Simulation summary

[r2SCAN+rVV10] Si2CN4 [Aea2], -1% uniaxial strain along [010] (remark: doubtful): harmonic mean of the directional hole effective masses = 2.091 mₑ
[rev-vdW-DF2] Ge2In2S5 [P-3m1]: theoretical minimum direct band gap = 0.776 eV